When bis(ethylcyclopentadienyl)ruthenium adsorbed on aminated m-HfO2(001) (3.8 μ-NH2 and 3.8 μ-OH per nm²) (supercell area 1.06 nm², p_gas = 10 Pa) is calculated with transition-state theory on r²SCAN+rVV10 (remark: not checked against measurements; crowded by its periodic images; the slab has a lower form), the log10 of the equilibrium fractional coverage of the molecular (non-dissociated) precursor state at 250 °C, ignoring its reactions is -5.2. When an inhibitor layer of tris(dimethylamino)(methyl)silane (bound by SiMe(NMe2)3 → SiC7H20N3* + ½ H2) on bare TiN(100) surface (supercell area 1.78 nm², surface density 0.6 molecules per nm²) is calculated with r²SCAN+rVV10 (remark: its electronic state is in doubt; this layer may not form), the covered area fraction (van der Waals spheres) is 0.33, the largest pinhole diameter is 9.6 angstrom and the mean z_top of the molecules above the surface is 5.5 angstrom. We ran transition-state theory on rev-vdW-DF2//r²SCAN+rVV10 on the reaction MoF6 → MoF5* + F* at a full inhibitor layer of butanal (bound by butanal → C4H7O* + ½ H2; 4.0 per nm²) on pristine W(110) (supercell area 1.48 nm², p_gas = 10 Pa) (remark: not checked against measurements; from a constrained structure, not a true saddle; the adsorbed precursor is ionized, so this holds only at about one per cell; the product can fall back, so it assumes a further step that takes 1 s; the top may be a constrained point on the way into the layer; with estimated vibrations) and found that its log10(net TOF / s⁻¹) at 250 °C, without competing reactions is -2.8, its log10(net TOF / s⁻¹) at 400 °C, without competing reactions is -5.0 and its log10(net TOF / s⁻¹) at 550 °C, without competing reactions is -6.4. When the reaction O-H* + MoCl5 → O-MoCl4* + HCl at a full inhibitor layer of benzoic acid (bound by PhCOOH + OH* → C7H5O2* + H2O; 3.4 per nm²), less one molecule per cell, on amorphous SiO2 with 4.1×10¹⁴ OH/cm² (supercell area of 1.45 nm²) is calculated with optB88-vdW//r²SCAN+rVV10 (remark: not checked against measurements; one patch of a glass that a learned potential made; the slab has a lower form), the transition-state energy relative to the separated reactants is 0.27 eV, the surface reaction barrier starting from the adsorbed state is 1.76 eV, the transition-state destabilization by the inhibitor (positive if raised), inhibited minus uninhibited surface at their respective best sites is 0.89 eV, the energy of the adsorbed products relative to the separated reactants is -0.05 eV and the overall energy change of reaction from isolated reactants to isolated products is 0.05 eV. When the reaction NiCp2 → C10H9Ni* + H* (by C-H scission; NiCp2 = bis(cyclopentadienyl)nickel) at a full inhibitor layer of (dimethylamino)trimethylsilane (bound by SiMe3(NMe2) → SiC5H14N* + ½ H2; 1.9 per nm²) on pristine Ru(0001) (supercell area of 1.57 nm²) is calculated with r²SCAN+rVV10 (remark: not checked against measurements; the inhibitors move aside, over an unknown barrier), the energy of the adsorbed products relative to the separated reactants is -0.93 eV. We ran transition-state theory on optB88-vdW//r²SCAN+rVV10 on the reaction C8H17S* + H2O → OctSH + OH* at a full inhibitor layer of 1-octanethiol (bound by OctSH → C8H17S* + ½ H2; 6.1 per nm²) on pristine Cu(111) (supercell area 1.48 nm², p_gas = 10 Pa) (remark: r2SCAN+rVV10 missed its lab check on layers' densities and losses; a higher saddle may lie on the way; a lower path may exist) and found that its lg(k_rev/s⁻¹), T = 250 °C is 10.6 and its log10 of the reaction probability per impingement at T = 250 °C is -20.3.